DFT results

Ti3MoAl2 (No. 164), (21-32) surface plane | r2SCAN | surface energy γ: 2.47 J m-2
CdAlAsS (R3m), (01-18) surface | r2SCAN | surface energy γ: 0.69 J m-2
Ca3AsN (Pm-3m), (110) surface | r2SCAN (remark: may be polar) | surface energy γ: 1.76 J m-2
HfTa2C3 (No. 71), (103) surface plane | r2SCAN | surface energy γ: 1.78 J m-2
ScHf3N4 (No. 12), (31-1) surface plane | r2SCAN | surface energy γ: 1.66 J m-2
Ti2CdN (No. 194), (0001) surface plane | r2SCAN | surface energy γ: 1.66 J m-2
PtGeS (Pca21), (010) surface | r²SCAN+rVV10 | surface energy γ: 1.01 J m-2
Cr2Mn3Ga (No. 164), (0001) surface plane | r2SCAN | surface energy γ: 1.66 J m-2
In4BiTe2 (No. 141), (310) surface plane | r²SCAN+rVV10 | surface energy γ: 0.37 J m-2
ThTcBr (No. 166), (0001) surface plane | r²SCAN+rVV10 | surface energy γ: 0.12 J m-2
Hf6CO (P-31c), (2-1-12) surface | r2SCAN | surface energy γ: 2.07 J m-2
Zn2SeS (No. 122), (001) surface plane | r2SCAN | surface energy γ: 0.68 J m-2
Ca2Cd2P3 (C2/m), (111) surface | r2SCAN | surface energy γ: 0.64 J m-2
Ga3SbTe3 (No. 8), (31-1) surface plane | r²SCAN+rVV10 | surface energy γ: 0.53 J m-2
La2PbTe (P4/mmm), (210) surface | r²SCAN+rVV10 | surface energy γ: 0.86 J m-2
Ba24Sr11MgO36 (Pm), (012) surface | r2SCAN | surface energy γ: 0.60 J m-2
Co2NiGe2 (No. 51), (012) surface plane | r2SCAN | surface energy γ: 1.74 J m-2
HfNbB4 (No. 71), (101) surface plane | r²SCAN+rVV10 | surface energy γ: 3.14 J m-2
Fe3Ge (Pm-3m), (211) surface | r2SCAN | surface energy γ: 1.99 J m-2
PdNb2O6 (C2/c), (100) surface | r²SCAN+U+rVV10 | surface energy γ: 0.53 J m-2
anti-Th3P4-type Gd4Bi3, (321) surface plane | r²SCAN+rVV10 | surface energy γ: 1.04 J m-2
CsGaP (No. 12), (20-3) surface plane | r²SCAN+rVV10 | surface energy γ: 0.17 J m-2
C14 TaMn2, (11-20) surface plane | r2SCAN | surface energy γ: 2.45 J m-2
CaPt (Cmcm), (010) surface | r2SCAN | surface energy γ: 0.69 J m-2